Calculated properties

HSE12 run on ordered Sn₀.₁Si₀.₉ (Imm2, No. 44) finished: reciprocal of the direction-averaged inverse hole effective mass = 0.268 m₀
AM05 run on Ba₂OBrI (C2/m, No. 12) finished: reciprocal of the direction-averaged inverse hole effective mass = 6.411 m₀
DFT-PBEsol run on Al₄Ga₂SbAs₅ (R3, No. 146) finished: reciprocal of the direction-averaged inverse hole effective mass = 0.184 m₀, Voigt–Reuss–Hill shear modulus = 37.02 GPa, VRH Young's modulus = 93.79 GPa, single-crystal elastic constant C11 = 120.9 GPa, single-crystal elastic constant C12 = 45.16 GPa, single-crystal elastic constant C13 = 32.05 GPa
TPSS run on SrFe2O6 (P-31m) (remark: not the ground state) finished: reciprocal of the direction-averaged inverse hole effective mass = 3.434 m₀, maximum spin magnetic moment on a single atom = 2.222 μB
DFT-r2SCAN run on ScGaCO (P6₃mc, No. 186) finished: reciprocal of the direction-averaged inverse hole effective mass = 0.511 m₀
DFT-PBEsol run on ordered Mg₀.₅Hg₀.₅Te (Amm2, No. 38) finished: reciprocal of the direction-averaged inverse hole effective mass = 0.191 m₀, Voigt–Reuss–Hill shear modulus = 9.29 GPa, VRH Young's modulus = 24.19 GPa, highest Gamma-point phonon wavenumber of the calculated cell = 261.9 1/cm, Hill-averaged Poisson ratio = 0.302, vL (polycrystal) = 2.338 km s⁻¹
DFT-PBEsol run on ordered Ca₂Se₀.₅S₂.₅ (Cm, No. 8) finished: reciprocal of the direction-averaged inverse hole effective mass = 0.340 m₀, Voigt–Reuss–Hill shear modulus = 17.12 GPa, VRH Young's modulus = 46.11 GPa, Hill-averaged Poisson ratio = 0.346, vL (polycrystal) = 4.911 km s⁻¹
SG4 run on LaSc₃O₆ (R3, No. 146) (remark: doubtful) finished: reciprocal of the direction-averaged inverse hole effective mass = 2.218 m₀